Task: estimate the r2SCAN result for an In atom (bonded to 6 O at 2.09 to 2.27 Å) in amorphous In-Zn oxide (In:Zn = 5:1) (defect-free, quenched sample 2) (remark: such values missed their lab check, which had only other elements; a learned potential made the glass).
Answer: ¹¹⁵In NQCC (C_Q) -152 MHz and EFG asymmetry parameter η 0.65

Q: What does r2SCAN with a full core hole give for an O atom (neighbours Ga at 1.93 Å (which has 5 O), In at 2.05 Å (5 O), In at 2.10 Å (6 O), Zn at 2.34 Å (5 O)) in amorphous form of InGaZnO4 (melt-quench model no. 1, without defects, 1 eV smearing, energy calibration from the experimental ZnO peak position) (remark: such values missed their lab check; a learned potential made the glass)?
A: The rising-edge energy at 0.25 Mb in the O K-edge absorption spectrum is 532.00 eV, the center of mass of the O K-edge XAS spectrum between 528 and 548 eV is 538.82 eV, the 1st peak energy in O K-XANES (of 2 peaks) is 533.7 eV and the energy of the 2nd of 2 peaks in the O K-edge XANES is 540.2 eV.